Computed values

DFT-r2SCAN predicts that Ta3NbRu2 intermetallic (space group Cmmm, No. 65) has an elastic stiffness C44 of 92.3 GPa, an elastic stiffness C55 of 94.2 GPa and an elastic stiffness C66 of 150 GPa. DFT-r2SCAN predicts that yttrium palladium silicide (Y3Pd2Si4) (space group C2/m, No. 12) has an elastic stiffness C44 of 57.6 GPa, an elastic stiffness C55 of 68.1 GPa, an elastic stiffness C66 of 56.4 GPa, an elastic stiffness C15 of -22.8 GPa, an elastic stiffness C25 of -16.7 GPa and an elastic stiffness C35 of -27.1 GPa. DFT-r2SCAN predicts that YAgZnAl (space group F-43m) has an elastic stiffness C11 of 119 GPa, an elastic stiffness C12 of 72.8 GPa and an elastic stiffness C44 of 38.1 GPa. DFT-r2SCAN gives V4MoMn5 intermetallic (space group P4/mmm, No. 123) an elastic stiffness C11 of 176 GPa, an elastic stiffness C12 of 41.2 GPa, an elastic stiffness C13 of 61.0 GPa, an elastic stiffness C33 of 202 GPa, an elastic stiffness C44 of 77.8 GPa and an elastic stiffness C66 of 79.8 GPa. DFT-r2SCAN gives Ag3CuS2 (space group I41/a) an elastic stiffness C11 of 50.0 GPa, an elastic stiffness C12 of 27.8 GPa, an elastic stiffness C13 of 47.6 GPa, an elastic stiffness C33 of 96.6 GPa, an elastic stiffness C44 of 8.3 GPa and an elastic stiffness C66 of 11.6 GPa. DFT-r2SCAN gives lutetium ruthenium oxide (LuRuO4) (space group P2_1/c, No. 14) (remark: elastically unstable) an elastic stiffness C46 of 4.3 GPa. DFT-r2SCAN predicts that YAg6Zn6 intermetallic (space group Immm, No. 71) has an elastic stiffness C11 of 154 GPa, an elastic stiffness C12 of 74.1 GPa, an elastic stiffness C13 of 66.3 GPa, an elastic stiffness C22 of 156 GPa, an elastic stiffness C23 of 66.4 GPa and an elastic stiffness C33 of 175 GPa. DFT-r2SCAN gives Ti12AuGa3 intermetallic (space group Pmmm, No. 47) an elastic stiffness C11 of 236 GPa, an elastic stiffness C12 of 65.6 GPa, an elastic stiffness C13 of 68.7 GPa, an elastic stiffness C22 of 241 GPa, an elastic stiffness C23 of 62.4 GPa and an elastic stiffness C33 of 229 GPa.